{"formula": "isolated neutral F–Au diatomic system", "case": "lowest electronic state found, relative to the separate atoms", "xc": "scalar-relativistic PBE0", "remark": "not checked against measurements", "interatomic potential energy U(r) at r = 1.2 Å [eV]": 23.73, "interatomic potential energy U(r) at r = 1.3 Å [eV]": 12.33, "interatomic potential energy U(r) at r = 1.4 Å [eV]": 5.456, "interatomic potential energy U(r) at r = 1.5 Å [eV]": 1.415, "interatomic potential energy U(r) at r = 1.6 Å [eV]": -0.876, "interatomic potential energy U(r) at r = 1.8 Å [eV]": -2.681}
{"formula": "an isolated pair of neutral Ne and Se atoms", "case": "lowest electronic state found, relative to the separate atoms", "xc": "scalar-relativistic CCSD(T)", "remark": "not checked against measurements", "interatomic potential energy U(r) at r = 1 Å [eV]": 51.77, "interatomic potential energy U(r) at r = 1.1 Å [eV]": 32.10, "interatomic potential energy U(r) at r = 1.2 Å [eV]": 20.42, "interatomic potential energy U(r) at r = 1.3 Å [eV]": 13.34, "interatomic potential energy U(r) at r = 1.4 Å [eV]": 8.972, "interatomic potential energy U(r) at r = 1.5 Å [eV]": 6.224}
{"formula": "isolated neutral Be–I diatomic system", "case": "lowest electronic state found, relative to the separate atoms", "xc": "scalar-relativistic CCSD(T)", "remark": "not checked against measurements", "interatomic potential energy U(r) at r = 1 Å [eV]": 51.13, "interatomic potential energy U(r) at r = 1.1 Å [eV]": 34.78, "interatomic potential energy U(r) at r = 1.2 Å [eV]": 23.20, "interatomic potential energy U(r) at r = 1.3 Å [eV]": 14.90, "interatomic potential energy U(r) at r = 1.4 Å [eV]": 8.992, "interatomic potential energy U(r) at r = 1.5 Å [eV]": 4.865}
{"formula": "isolated neutral Cu–Pt diatomic system", "case": "lowest electronic state found, relative to the separate atoms", "xc": "scalar-relativistic Hartree-Fock", "remark": "not checked against measurements; lacks spin-orbit coupling, which matters here", "interatomic potential energy U(r) at r = 1.6 Å [eV]": 10.90, "interatomic potential energy U(r) at r = 1.8 Å [eV]": 3.978, "interatomic potential energy U(r) at r = 2 Å [eV]": 1.053, "interatomic potential energy U(r) at r = 2.2 Å [eV]": -0.242}
{"formula": "an isolated pair of neutral Na and Sr atoms", "case": "lowest electronic state found, relative to the separate atoms", "xc": "scalar-relativistic LDA", "remark": "not checked against measurements", "interatomic potential energy U(r) at r = 0.2 Å [eV]": 7981.9, "interatomic potential energy U(r) at r = 0.25 Å [eV]": 5001.6, "interatomic potential energy U(r) at r = 0.3 Å [eV]": 3270.0, "interatomic potential energy U(r) at r = 0.35 Å [eV]": 2227.4, "interatomic potential energy U(r) at r = 0.4 Å [eV]": 1579.5, "interatomic potential energy U(r) at r = 0.45 Å [eV]": 1160.8}
{"formula": "isolated neutral Tc–Tl diatomic system", "case": "lowest electronic state found, relative to the separate atoms", "xc": "scalar-relativistic CCSD(T)", "remark": "not checked against measurements; lacks spin-orbit coupling, which matters here", "interatomic potential energy U(r) at r = 1.1 Å [eV]": 184.9, "interatomic potential energy U(r) at r = 1.2 Å [eV]": 122.1, "interatomic potential energy U(r) at r = 1.3 Å [eV]": 81.51, "interatomic potential energy U(r) at r = 1.4 Å [eV]": 54.67, "interatomic potential energy U(r) at r = 1.5 Å [eV]": 36.79, "interatomic potential energy U(r) at r = 1.6 Å [eV]": 24.29}
{"formula": "isolated neutral Al–Cl diatomic system", "case": "lowest electronic state found, relative to the separate atoms", "xc": "scalar-relativistic ωB97M-V", "remark": "not checked against measurements", "interatomic potential energy U(r) at r = 0.9 Å [eV]": 91.19, "interatomic potential energy U(r) at r = 1 Å [eV]": 62.53, "interatomic potential energy U(r) at r = 1.1 Å [eV]": 41.72, "interatomic potential energy U(r) at r = 1.2 Å [eV]": 26.29, "interatomic potential energy U(r) at r = 1.3 Å [eV]": 15.24, "interatomic potential energy U(r) at r = 1.4 Å [eV]": 7.660}
{"formula": "isolated neutral Na–Mg diatomic system", "case": "lowest electronic state found, relative to the separate atoms", "xc": "scalar-relativistic CCSD(T)", "remark": "not checked against measurements", "interatomic potential energy U(r) at r = 0.35 Å [eV]": 907.2, "interatomic potential energy U(r) at r = 0.4 Å [eV]": 645.6, "interatomic potential energy U(r) at r = 0.45 Å [eV]": 475.7, "interatomic potential energy U(r) at r = 0.5 Å [eV]": 363.0, "interatomic potential energy U(r) at r = 0.6 Å [eV]": 234.5, "interatomic potential energy U(r) at r = 0.7 Å [eV]": 156.5}
{"formula": "isolated neutral Ni–Ge diatomic system", "case": "lowest electronic state found, relative to the separate atoms", "xc": "scalar-relativistic CCSD(T)", "remark": "not checked against measurements", "interatomic potential energy U(r) at r = 0.25 Å [eV]": 9279.0, "interatomic potential energy U(r) at r = 0.7 Å [eV]": 452.8, "interatomic potential energy U(r) at r = 0.8 Å [eV]": 268.4, "interatomic potential energy U(r) at r = 0.9 Å [eV]": 161.3, "interatomic potential energy U(r) at r = 1.1 Å [eV]": 56.74, "interatomic potential energy U(r) at r = 1.2 Å [eV]": 33.86}
{"formula": "isolated neutral Mg–Zr diatomic system", "case": "lowest electronic state found, relative to the separate atoms", "xc": "scalar-relativistic CCSD(T)", "remark": "not checked against measurements", "interatomic potential energy U(r) at r = 0.25 Å [eV]": 5614.7, "interatomic potential energy U(r) at r = 0.3 Å [eV]": 3656.8, "interatomic potential energy U(r) at r = 0.35 Å [eV]": 2503.1, "interatomic potential energy U(r) at r = 0.4 Å [eV]": 1791.5, "interatomic potential energy U(r) at r = 0.45 Å [eV]": 1324.4, "interatomic potential energy U(r) at r = 0.5 Å [eV]": 988.6}
{"formula": "isolated neutral Li–Ir diatomic system", "case": "lowest electronic state found, relative to the separate atoms", "xc": "scalar-relativistic CCSD(T)", "remark": "not checked against measurements", "interatomic potential energy U(r) at r = 0.125 Å [eV]": 9561.4, "interatomic potential energy U(r) at r = 0.15 Å [eV]": 6793.3, "interatomic potential energy U(r) at r = 0.2 Å [eV]": 3745.0, "interatomic potential energy U(r) at r = 0.25 Å [eV]": 2279.6, "interatomic potential energy U(r) at r = 0.3 Å [eV]": 1492.7, "interatomic potential energy U(r) at r = 0.35 Å [eV]": 1020.6}
{"formula": "an isolated pair of neutral Mn and Pd atoms", "case": "lowest electronic state found, relative to the separate atoms", "xc": "scalar-relativistic ωB97M-V", "remark": "not checked against measurements", "interatomic potential energy U(r) at r = 0.25 Å [eV]": 11653.6, "interatomic potential energy U(r) at r = 0.3 Å [eV]": 7490.6, "interatomic potential energy U(r) at r = 0.35 Å [eV]": 5030.8, "interatomic potential energy U(r) at r = 0.4 Å [eV]": 3503.2, "interatomic potential energy U(r) at r = 0.45 Å [eV]": 2509.4, "interatomic potential energy U(r) at r = 0.5 Å [eV]": 1847.8}
{"formula": "isolated neutral Kr–Kr diatomic system", "case": "lowest electronic state found, relative to the separate atoms", "xc": "scalar-relativistic ωB97M-V", "remark": "the same calculation in r2SCAN missed its lab check on noble gases' repulsion below 80 eV", "interatomic potential energy U(r) at r = 1.3 Å [eV]": 64.94, "interatomic potential energy U(r) at r = 1.4 Å [eV]": 47.80, "interatomic potential energy U(r) at r = 1.5 Å [eV]": 36.34, "interatomic potential energy U(r) at r = 1.6 Å [eV]": 27.65, "interatomic potential energy U(r) at r = 1.8 Å [eV]": 15.52, "interatomic potential energy U(r) at r = 2 Å [eV]": 8.606}
{"formula": "isolated neutral Si–Cd diatomic system", "case": "lowest electronic state found, relative to the separate atoms", "xc": "scalar-relativistic ωB97M-V", "remark": "not checked against measurements", "interatomic potential energy U(r) at r = 0.2 Å [eV]": 11874.1, "interatomic potential energy U(r) at r = 0.25 Å [eV]": 7301.7, "interatomic potential energy U(r) at r = 0.3 Å [eV]": 4843.9, "interatomic potential energy U(r) at r = 0.35 Å [eV]": 3374.2, "interatomic potential energy U(r) at r = 0.4 Å [eV]": 2378.0, "interatomic potential energy U(r) at r = 0.45 Å [eV]": 1705.0}
{"formula": "isolated neutral Ga–Se diatomic system", "case": "lowest electronic state found, relative to the separate atoms", "xc": "scalar-relativistic LDA", "remark": "not checked against measurements", "interatomic potential energy U(r) at r = 0.25 Å [eV]": 10666.6, "interatomic potential energy U(r) at r = 0.3 Å [eV]": 6987.5, "interatomic potential energy U(r) at r = 0.35 Å [eV]": 4614.9, "interatomic potential energy U(r) at r = 0.4 Å [eV]": 3188.6, "interatomic potential energy U(r) at r = 0.45 Å [eV]": 2287.7, "interatomic potential energy U(r) at r = 0.5 Å [eV]": 1664.3}
{"formula": "isolated neutral Be–O diatomic system", "case": "lowest electronic state found, relative to the separate atoms", "xc": "scalar-relativistic Hartree-Fock", "remark": "not checked against measurements", "interatomic potential energy U(r) at r = 1.2 Å [eV]": -1.388}